crystal, symmetry, functional, ρ × λ (worst axis) [×10⁻¹⁶ Ω m²]
CuPt5Pd2, I4/mmm, r2SCAN, 9.87
HfGa2, Imma, r2SCAN, 37.0